{"formula": "Zn2TeSe", "sg": "Cm, no. 8", "xc": "GGA-PBEsol", "average distance between Te and its 4 nearest neighbours [Å]": 2.608}